formula, symmetry, experimental value, functional, remark, calculated band gap [eV]
AlCdAsSe, "R3m, rhombohedral", -, r²SCAN, -, 1.6
Ag3Ge5P6, I-43m, "band gap 0.76 eV (single crystal, p-type)", G0W0 with spin-orbit coupling, -, 0.9
RbAgO2, Cmcm, -, HSE06, -, 2.8
AlLa3C3, "Pmma, orthorhombic", -, r²SCAN+D4, -, 0.0
Al2Sr3O6, "R-3m, rhombohedral", Al2Sr3O6 (Pa-3): band gap 6.3 eV, G0W0 with spin-orbit coupling, -, 6.0
Pa2NdO6, "Immm, orthorhombic", -, HSE06, 4f levels left out, 1.0
CaGe2B2O8, "Pnma, orthorhombic", -, HSE06, -, 6.1
Sc3LaSe6, "P21/m, monoclinic", -, r²SCAN+rVV10, -, 0.6